HgIrF6 [R-3] / SevenNet-0 (machine-learned potential) / average volume per atom 15.2 Å3/atom
C18H10Cl2O2S2 [P-1, triclinic], 2 GPa / vdW-DF-cx (remark: doubtful) / electron band mass 4.98 m0
tetragonal strontium hafnate [I4/mcm, tetragonal], -1.5% [110] uniaxial strain / LDA / electron band mass 0.62 m0
TaV2MoO6 [R3, rhombohedral], -0.8% equibiaxial strain in (0001) / r2SCAN (remark: doubtful: the cells may differ in a second way, such as a distortion that only some of them made, so their differences needn't come from the stated change) / magnetic moment per atom 0.30 μ_B/atom
cubic double perovskite strontium aluminum tantalate / TASK / calculated lowest direct bandgap 4.724 eV
Fe7Co [I4/mmm, tetragonal] / EAM (force field) / average volume per atom 11.6 Å3/atom
MnFe2Co4Pt2 [P3m1, trigonal], +2% equibiaxial strain in (0001) / PBEsol / DOS near EF (about ±0.2 eV) 1.166 states/eV per atom / spin polarization around the Fermi energy -37.03 % / largest local spin magnetic moment μ_spin 2.793 μ_B / energy difference ΔE with respect to the unstrained lattice 8.619 meV atom⁻¹ / half-trace of the in-plane stress tensor (compression negative) 6.112 GPa
SrNiPdSi [P63mc] / PET-OMat-S (machine-learned potential) / Voigt–Reuss–Hill shear modulus 24.53 GPa / E_VRH 65.78 GPa / relative energy E_rel (reference: R3m structure) -0.76 meV atom⁻¹ / VRH Poisson's ratio 0.341 / aggregate compressional wave velocity VP 4.176 km s⁻¹ / polycrystalline shear wave velocity 2.053 km s⁻¹
Ti3Co2Cu [P4/mmm, tetragonal] / PBEsol / average volume per atom 13.1 Å3/atom
NbMoSeTe3 [P-6m2, hexagonal] / revTPSS / DOS near EF (about ±0.4 eV) 0.544 states/eV per atom
alpha-boron, -1.6% [11-20] uniaxial strain / HSE03 / calculated bandgap 1.71 eV [observed: unstrained B (phase not stated): band gap = 1.55 eV (298 K)]
MgIn2CdCl6 [R3] / LDA / formation energy -1.39 eV/atom
Hg3S2Se [I-4m2, tetragonal] / PBEsol / average volume per atom 26.6 Å3/atom
MnMoP2 [P63/mmc, hexagonal] / PET-OMat-S (machine-learned potential) / average volume per atom 13.5 Å3/atom
β′-molybdenum trioxide [P21/c, monoclinic], 3 GPa / HSE06 / calculated bandgap 3.06 eV [observed: MoO3 (Pnma) at ambient pressure: band gap = 2.9 eV (direct)]
C16H4Cl4N4 [P-1, triclinic], 2 GPa / r²SCAN+D3(BJ) / electron band mass 1.58 m0